Simulation summary

MgPb₂Se₄Sn (P2/m)
functional: PBEsol
volume: 26 Å^3/atom

NiPSe (Pmn2₁)
functional: PBEsol
K0: 131 GPa